DFT-r2SCAN run on Eu-Tl-In compound Eu2TlIn3 in P3m1, No. 156 finished: V/N = 28.6 Å^3/atom
r2SCAN+rVV10 run on Cs3RbAu2H6 in P-3m1 finished: V/N = 24.3 Å^3/atom